When SrRhCu (space group Imma) is calculated with r2SCAN meta-GGA, the shortest Cu–Cu bond length is 2.64 angstrom, the shortest Rh–Cu bond length is 2.69 angstrom and the shortest Sr–Rh bond length is 3.13 angstrom.
We ran r2SCAN meta-GGA on MnPd8Bi2 (space group Immm) and found that its shortest Pd–Pd bond length is 2.74 angstrom, its shortest Mn–Pd bond length is 2.77 angstrom and its shortest Pd–Bi bond length is 2.78 angstrom.
When TaVGe (space group P4/nmm, No. 129) is calculated with r2SCAN meta-GGA, the shortest V–V bond length is 2.54 angstrom, the shortest V–Ge bond length is 2.56 angstrom and the shortest Ta–Ge bond length is 2.64 angstrom.
When Co5(P2O7)4 (space group P-1) is calculated with r2SCAN+U, the shortest P–O bond length is 1.46 angstrom and the shortest Co–O bond length is 1.79 angstrom.